First-principles data

[LAK on r2SCAN geometries] glassy In2O3, O atom (bonded to 3 In; 2.59 Å from the defect) at an O vacancy holding one H (charge +1; as H on metal; the missing O was bonded to 4 In; nearest metals In at 2.0 Å, In at 2.1 Å, In at 2.4 Å, In at 2.4 Å and In at 3.7 Å) (remark: such values missed their lab check; a learned potential made the glass): ¹⁷O quadrupolar coupling constant C_Q = 5.27 MHz
[DLPNO-CCSD(T)/CBS//B3LYP-D4 plus ωB97M-V/SMD solvation] water-induced Si–Si bond scission in the SiH(SiH3)2-SiH3 cluster model of silicon in aqueous solution, direct pathway with no adduct intermediate, in pure water, 3 extra water molecules treated explicitly (remark: this method missed its lab check): Gibbs free energy barrier at 25 °C (largest rise from the reactants or any preceding minimum) = 157.1 kJ/mol, log10 of the per-bond transition state theory rate in s⁻¹ at 25 °C in pure H2O = -14.7
[PBEsol on HSE06 geometries] β-Si3N4 in P63/m, Ge on Si's site next to a vacancy of N, charge -2, spin 1/2, on the N site with 3 Si at a mean 1.74 Å, about Cs symmetry, nucleus: Si with 4 N at 1.72 to 1.75 Å, 5.16 Å from the atom with the most spin, mean of 2 alike (remark: the isotropic part lacks core polarization): ²⁹Si isotropic hyperfine coupling constant = -5.23 MHz, anisotropic ²⁹Si hyperfine constant b (A∥ = a + 2b) = -1.00 MHz
[HSE06 on r2SCAN+rVV10 geometries] Ce-doped monoclinic (P21/c) ZrO2 with 12.5% of the cation sites substituted, the dopants filling adjacent cation planes in turn, normal to the polar phase's c axis, Zr28Ce4O64 cell at its equilibrium lattice parameters (remark: not checked against measurements): top of the occupied states relative to that of the polar Pca2_1 phase, anion-aligned = -0.07 eV, conduction-band-minimum shift from the polar Pca21 phase's value, anion-aligned = -0.01 eV
[RPBE//rev-vdW-DF2] reaction Ru(CH2CHCHCH2)(PhEt)* + O* → Ru(CH2CHCHCH2)* + cyclo[C(CH2CH3)CH(O)CHCHCHCH]* on Ru(10-11), PhEt: ethylbenzene (remark: a lower path, on which other bonds change too, may exist; further bonds break past the saddle): E_a relative to separately adsorbed reactants = 2.97 eV
[binary-encounter-Bethe (BEB) theory on Hartree-Fock orbitals with an ωB97M-V threshold] gaseous Ir(OMe)3, name: trimethoxoiridium (remark: not checked against measurements; Hartree-Fock's electronic state may differ from DFT's): total electron ionization (EI) cross-section maximum = 18.1 Å², incident electron energy at maximum ionization cross section = 85 eV
[r2SCAN with semicore states] In-Ga-O in the amorphous phase (In:Ga at. ratio 2:1), O atom (bonded to 3 In at 2.10 to 2.12 Å), defect-free quenched configuration #1 (remark: such values missed their lab check; a learned potential made the glass): ¹⁷O quadrupolar coupling constant C_Q = 4.33 MHz
[spin-polarized r2SCAN+rVV10 on geometries relaxed without spin] Ti/o-ZrO2/Ti stack in short circuit ((111)-oriented Pca2_1 film, (0001)-oriented metal), 6 cation planes thick, hcp Ti strained to fit the film, single domain, polarization counted from cubic fluorite (remark: the same calculation in r2SCAN+rVV10 missed its lab check; the electrode is strained by up to 7.4%; an electrode reconstructed; an interface reacted; includes any change in the interface's bonding): change in electron Schottky barrier height on polarization reversal (P away from minus toward the electrode) = -0.11 eV
[PW6B95-D3(BJ)//ωB97X-D3(BJ)] gas-phase oxidative addition Rh(acac)(cod) + HI → RhH(acac)(cod)I, acac: acetylacetonate, cod: 1,5-cyclooctadiene (remark: the same calculation in ωB97M-V missed its lab check on transition metals' reaction enthalpies): ΔH_rxn at 298 K = -29.8 kJ/mol
[r2SCAN + Landauer transport] substitutional Co on Ru sites at the Σ3 (111)[1-10] STGB in CsCl-structured RuAl, with 6.49 solute atoms per square nanometre (remark: this method missed its lab check on pure metals' clean boundaries; the functionals differ widely on the added resistance; what a magnetic solute adds depends strongly on the functional; the functionals differ on the solute's moment; may not be converged): spin-up specific resistance = 2.19 fΩ m², RA_↓ = 5.18 fΩ m²
[PBEsol (partly with r2SCAN force constants) + T-matrix and Boltzmann transport] wurtzite GaN in P63mc, Sc on Ga's site, neutral, 1e20 defects/cm³ (remark: the same calculation in r2SCAN missed its lab check; from a small supercell, whose images affect the defect strongly): average phonon-defect scattering rate at 1 THz due to force-constant changes only = 0.071 ns⁻¹, average phonon-defect scattering rate at 1.5 THz due to force-constant changes only = 0.36 ns⁻¹, average phonon-defect scattering rate at 2 THz due to force-constant changes only = 1.2 ns⁻¹, average phonon-defect scattering rate at 3 THz due to force-constant changes only = 7.9 ns⁻¹, average phonon-defect scattering rate at 4 THz due to force-constant changes only = 37 ns⁻¹, average phonon-defect scattering rate at 6 THz due to force-constant changes only = 7.9 ns⁻¹
[HSE06-D3//r2SCAN+rVV10] substrate-free MoS2 monolayer with sulfur vacancies on 1/16 of its top-face S sites and adsorbed OH, molecular adsorption, coverage 0.72 nm⁻² (remark: not checked against measurements): adsorption energy, negative when adsorption is favourable = -3.84 eV
[HSE06] corundum (aluminum(III) oxide), oxygen-site carbon, global-minimum configuration found for each charge state (remark: not checked against measurements): (−/2−) thermodynamic transition level above the valence band edge = 5.40 eV, shift per unit pressure of the (-1/-2) defect level measured from the valence band edge, E_T − E_V = 33 meV/GPa, shift per unit pressure of the (-1/-2) trap depth measured from the conduction band edge, E_C − E_T = 18 meV/GPa
[r²SCAN] copper in Fm-3m, no. 225, lithium diffusion via vacancies, substituting for Cu, as a complex with a vacant Cu site: Bader charge of Li in the lowest-energy configuration = 0.84 e, Li magnetic moment in the lowest-energy configuration = 0.0 μ_B, defect-induced volume change upon relaxation, lowest-energy state = -2.6 Å3, minimum Li-Cu distance in the ground state = 2.50 angstrom
[PW6B95-D3(BJ)//ωB97X-D3(BJ)] the reactant complex of the gas-phase reaction MoO2Br2 + SiF(OSiH3)3 → MoO2BrF + SiBr(OSiH3)3, singlet; second reactant: a molecular model of a fluoride; surface modeled: silica (remark: not checked against measurements): ΔH_298 with respect to the isolated reactants = -39.6 kJ/mol
[ωB97M-V//ωB97X-D3(BJ)] gaseous IrCp(NH3), name: ammine(cyclopentadienyl)iridium: 2S+1 (ground state) = 3
[LAK on r2SCAN geometries] amorphous 5:1:3 indium-gallium-zinc oxide, Zn atom (neighbours O at 1.91, 1.98, 1.99 and 2.32 Å; nearest metal Ga at 2.91 Å; 4.74 Å from the defect) at an O vacancy holding one H (charge 0; as H on metal; the missing O was bonded to 2 In, 1 Ga and 1 Zn; nearest metals In at 2.0 Å, In at 2.0 Å, In at 2.6 Å, In at 3.3 Å and Ga at 3.5 Å) (remark: not checked against measurements; a learned potential made the glass; the structure isn't a minimum in HSE06; it may ionize in a larger cell; the isotropic part lacks core polarization; this form is never the stable one in HSE06): ⁶⁷Zn isotropic hyperfine parameter A_iso = 38.1 MHz, smallest-magnitude principal value of the ⁶⁷Zn hyperfine tensor = 37.5 MHz, ⁶⁷Zn hyperfine principal value (intermediate in magnitude) = 37.5 MHz, principal ⁶⁷Zn hyperfine coupling constant of largest magnitude = 39.3 MHz
[HSE06-D3(BJ)//r2SCAN+rVV10] Cu2O(100) with 5.6 bridging OH per 100 Å² (model for the native oxide on copper), reaction O-H* + Ru(tmm)(CO)3 → O-Ru(CO)3(tmm·H)* (Ru(tmm)(CO)3 = tricarbonyl(trimethylenemethane)ruthenium) at a full inhibitor layer of (dimethylamino)trimethylsilane (bound by SiMe3(NMe2) + H* → SiC3H9* + C2H7N; 2.8 per nm²), less one molecule per cell,, 1.43 nm² surface unit cell (remark: not checked against measurements): ΔE‡ relative to the separated reactants = 0.67 eV, reaction barrier from the adsorbed state = 1.49 eV, transition-state energy difference between the inhibited and uninhibited surfaces (inhibited − uninhibited, each at its best site) = 0.36 eV, E(adsorbed products) − E(separated reactants) = 0.19 eV
[RPBE-D3//r2SCAN+rVV10] SiH2I2 adsorbed on a free sheet of graphene, coverage 0.77 per nm², intact (remark: not checked against measurements): adsorption energy, negative when adsorption is favourable = -0.41 eV
[ωB97X-D3(BJ)] gaseous NbCl2⁻, triplet, anion of: niobium dichloride (remark: a ground state's spin is unsure): net Hirshfeld charge on the Nb atom = -0.23 e, partial charge per Cl atom (Hirshfeld) = -0.39 e, Hirshfeld spin population on the Nb atom = 1.99, Hirshfeld spin population per Cl atom = 0.01
[optB88-vdW//rev-vdW-DF2] conversion of adsorbed CHCHCHCHCCC and adsorbed oxygen into adsorbed CCHCHCHCCC and adsorbed OH on Mo(110) (remark: not checked against measurements): Δ_rE for separately adsorbed species = 0.69 eV
[rev-vdW-DF2] OH(ads) on tetragonal MoSi2(112), Si termination, 1.24 nm² surface supercell (remark: the surface itself rearranges): Φ at 12.9 adsorbates per nm² = 4.47 eV, average Bader charge per adsorbate at a coverage of 12.9 nm⁻² = -0.81 e
[r2SCAN+rVV10] Si(100)-(2×1) with 0.5 ML NH2 and 0.5 ML H (one of each on every dimer, NH2 all on one side of the row), band of the scissor of NH2 bonded to Si (2 modes per cell) at the reacting site after the step N-H* + HfCl4 → N-HfCl3* + HCl, 1.2 nm² supercell (remark: the product may have lower forms): harmonic band position averaged over modes with intensities as weights = 1567 cm-1, harmonic frequency with H replaced by D = 1161 cm-1
[PBEsol on rescaled r2SCAN geometries] tantalum monoarsenide in I4_1md, no. 109, suspended (001)-oriented film, 1.76 nm in thickness,, 12-atomic-layer slab, asymmetrically terminated, topmost layer Ta, 300 K, J ∥ lower-σ in-plane <100> axis (remark: not checked against measurements): Sharvin conductance per width G_Sh/W at a Fermi-level offset of -0.2 eV = 9.11 G₀/nm, Sharvin conductance per width G_Sh/W at a Fermi-level offset of -0.1 eV = 8.78 G₀/nm, Sharvin conductance per width G_Sh/W at a Fermi-level offset of +0.1 eV = 5.73 G₀/nm, Sharvin conductance per width G_Sh/W at a Fermi-level offset of +0.2 eV = 4.26 G₀/nm
[HSE06] rutile germanium(IV) oxide in P4_2/mnm, no. 136, germanium-site tungsten, global-minimum configuration found for each charge state (remark: not checked against measurements): defect relaxation volume in charge state +1 at E_F = E_VBM = 5.7 Å3, Ω_rel for q = +1 with E_F at the conduction-band minimum = 14.2 Å3
[LDA] zinc blende Zn0.67Mg0.33O with Y on 8.33% of the cation sites and compensating vacancies on 4.17% of the cation sites, stress-free, one quasi-random Zn26Mg16Y4O48 cell (remark: not checked against measurements): E − E_wz = 25.3 meV per formula unit
[ωB97M-V//ωB97X-D3(BJ)] gaseous Si(OCH2)(OCH3)3: multiplicity of the electronic ground state = 2
[PBEsol ΔSCF on r2SCAN+rVV10 geometries] monoclinic HfO2(-111) hydroxylated to 2.3 bridged and 2.3 terminal OH groups/nm², C atom (in C5H9O2; bonded to 4 C) of reacted tBuCOOH (split into C5H9O2 (on Hf) and H (on O)), adsorbed at an areal density of 0.76/nm² (remark: its lab check passed, but had no case like this; other products may be lower): C 1s binding energy (referenced to the vacuum level of the adsorbate-free surface, calibrated to one measured line) = 290.66 eV
[rev-vdW-DF2] CH2C(CH)O* → CH2CO* + CH* on Ir(111): transition-state C–C bond length for the bond being broken = 1.80 angstrom, TS imaginary mode frequency with a frozen slab (absolute value) = 442 cm-1, net Bader charge of the adsorbate at the transition state = -0.44 e, ΔE_ZPE‡ for the forward reaction = -0.07 eV
[ωB97X-D3(BJ)] gas-phase protolysis MoO2Cl2 + (CH3)3CNH2 → MoO2((CH3)3CNH)Cl + HCl: length of the reacting Mo–Cl bond in the first reactant = 2.24 angstrom, Mayer bond order of the reacting Mo-Cl bond in the first reactant = 1.00, q(Mo) (Hirshfeld, reactant 1) = 0.89 e, length of the hydrogen–nitrogen bond that reacts in the second reactant = 1.02 angstrom, Mayer's bond order for the reacting hydrogen-nitrogen bond in the second-listed reactant = 0.99
[ωB97X-D3(BJ)] gas-phase ligand exchange Pt(CH3)3Cp + AlH3 → PtH(CH3)3 + AlH2Cp (remark: a species has a lower, rearranged form): entropy of reaction at 298 K and 1 bar = 35.7 J/(mol K), zero-point vibrational energy contribution to the heat of reaction = 1.3 kJ/mol
[PBEsol on HSE06 geometries] alpha-quartz SiO2 in P3221, Sb on Si's site, charge 0, spin 1/2, about C1 symmetry: spin population summed over all O atoms = 0.63 electrons, spin population summed over all Sb atoms = 0.35 electrons, spin population summed over all Si atoms = 0.01 electrons